We ran r2SCAN+rVV10 on dicarbonyl(cyclopentadienyl)cobalt adsorbed on bare Ru(0001) (1.01 nm² cell) and found that its shortest distance from the molecule's C to the surface's Ru is 2.12 Å, its shortest distance from the molecule's Co to the surface's Ru is 2.62 Å, its shortest distance from the molecule's O to the surface's Ru is 2.16 Å, its elongation of the molecule's most stretched Co-C bond on adsorption is 11 % and its net Bader charge of the adsorbed molecule is -0.98 e.